Computed values

Cu2O(100) surface bearing 5.6 bridging OH groups per nm², representing the native oxide of copper, reaction O-[C3H9Si]* + MoCl5 → O-MoCl4* + [C3H9Si]Cl at a full inhibitor layer of (dimethylamino)trimethylsilane (bound by SiMe3(NMe2) + H* → SiC3H9* + C2H7N; 2.8 per nm²), less one molecule per cell,, 1.43 nm² of surface per supercell by r²SCAN+rVV10 (remark: an unconfirmed saddle) → net Bader charge of the reacting O atom at the TS -1.11 e, net Bader charge of the reacting Si atom at the TS 2.91 e, net Bader charge of the reacting Mo atom at the TS 2.04 e, net Bader charge of the reacting Cl atom at the TS -0.68 e
a-SiO2 slab with 4.1 surface OH per nm², reaction O-H* + TiI4 → O-TiI3* + HI, 1.45 nm² of surface per supercell by r²SCAN+rVV10 (remark: one patch of a glass that a learned potential made; the slab has a lower form) → net Bader charge of the reacting O atom at the TS -1.43 e, net Bader charge of the reacting H atom at the TS 0.51 e, net Bader charge of the reacting Ti atom at the TS 1.80 e, net Bader charge of the reacting I atom at the TS -0.55 e
a-TiO2 slab with 4.1 surface OH per nm², reaction O-[C4H12NSi]* + TiCl4 → O-TiCl3* + [C4H12NSi]Cl* at a full inhibitor layer of bis(dimethylamino)dimethylsilane (bound by SiMe2(NMe2)2 + H* → SiC4H12N* + C2H7N; 2.0 per nm²), less one molecule per cell,, 1.46 nm² of surface per supercell by r²SCAN+rVV10 (remark: one patch of a glass that a learned potential made) → net Bader charge of the reacting O atom at the TS -1.28 e, net Bader charge of the reacting Si atom at the TS 2.98 e, net Bader charge of the reacting Ti atom at the TS 2.12 e, net Bader charge of the reacting Cl atom at the TS -0.70 e
amorphous InGaZnO4 with an unpassivated surface, etch step *GaF2 + HF(g) → *GaF2-F + H (on 1 O) (HF splitting its H-F bond; once the site has reacted with 2 HF), periodic surface cell, 1.16 nm² in area by r²SCAN+rVV10 (remark: one patch of a glass that a learned potential made) → Bader charge of the reacting O at the TS -1.30 e, Bader charge of the reacting Ga at the TS 2.02 e, Bader charge of the reacting F at the TS -0.76 e, Bader charge of the reacting H at the TS 0.67 e
amorphous HfO2 with 6.7 OH per nm², reaction Ru(tmm)(CO)3 → Ru(tmm)(CO)2* + CO (Ru(tmm)(CO)3 = tricarbonyl(trimethylenemethane)ruthenium) at a full inhibitor layer of 3-hexyne (bound by hexyne + H* → C6H11*; 2.5 per nm²), less one molecule per cell,, 1.19 nm² cell by r²SCAN+rVV10 (remark: one patch of a glass that a learned potential made) → net Bader charge of the reacting O atom at the TS -1.29 e, net Bader charge of the reacting Ru atom at the TS 0.84 e, net Bader charge of the reacting C atom at the TS 1.17 e
a-Al2O3 slab with 7.2 surface OH per nm², reaction O-H* + Mo(NMe2)4 → O-Mo(NMe2)3* + HNMe2 (Mo(NMe2)4 = tetrakis(dimethylamido)molybdenum) at a full inhibitor layer of acetylacetone (enol) (bound by Hacac + OH* → C5H7O2* + H2O; 3.6 per nm²), 1.11 nm² of surface per supercell by r²SCAN+rVV10 (remark: a surface atom is drawn up, over an unknown barrier; an unconfirmed saddle; one patch of a glass that a learned potential made; the slab has a lower form) → net Bader charge of the reacting O atom at the TS -1.45 e, net Bader charge of the reacting H atom at the TS 0.58 e, net Bader charge of the reacting Mo atom at the TS 1.94 e, net Bader charge of the reacting N atom at the TS -1.20 e
amorphous MoO3 with 4.1 OH per nm² (a model of molybdenum's native oxide), reaction O-H* + HfI4 → O-HfI3* + HI, 1.46 nm² cell by r²SCAN+rVV10 (remark: one patch of a glass that a learned potential made) → net Bader charge of the reacting O atom at the TS -1.09 e, net Bader charge of the reacting H atom at the TS 0.28 e, net Bader charge of the reacting Hf atom at the TS 2.26 e, net Bader charge of the reacting I atom at the TS -0.22 e
(110) surface of tungsten carrying 0.9 O per nm² on the terrace, etch step *WO2 + *O → WO3(g) (the W is an adatom, and takes O from the terrace), periodic surface cell, 1.13 nm² in area by r²SCAN+rVV10 → Bader charge of the reacting O at the TS -1.16 e
wurtzite CoO(0001) with 5.7 bridging OH per nm² (a model of cobalt's native oxide), reaction Ru(dmbd)(CO)3 → Ru(dmbd)(CO)2* + CO (Ru(dmbd)(CO)3 = tricarbonyl(2,3-dimethylbutadiene)ruthenium), 1.40 nm² cell by r²SCAN+rVV10 → net Bader charge of the reacting O atom at the TS -1.22 e, net Bader charge of the reacting Ru atom at the TS 0.88 e, net Bader charge of the reacting C atom at the TS 0.83 e
amorphous WO3 surface bearing 4.1 OH groups per square nanometer, a model of the native oxide on W metal, reaction O-H* + hexyne → O-(hexyne·H)* (hexyne = 3-hexyne), 1.46 nm² of surface per supercell by r²SCAN+rVV10 (remark: one patch of a glass that a learned potential made) → net Bader charge of the reacting O atom at the TS -0.94 e, net Bader charge of the reacting H atom at the TS 0.29 e
fluorinated monoclinic ZrO2(-111), with 18.0 F per nm², etch step *ZrF5 + *O + HF(g) + HF(g) → *ZrF5-F + *O-H + HF(g) (HF splitting its H-F bond over ZrF5 and O, with a second HF as the proton's relay), simulation box with 1.33 nm² in-plane area by r²SCAN+rVV10 (remark: other bonds change too; the saddle covers only a later part of the step; the surface is metastable, as it has a lower form; charges from the smooth valence density) → net Bader charge on the O atom involved in the reaction at the transition state -1.31 e, net Bader charge on the Zr atom involved in the reaction at the transition state 2.80 e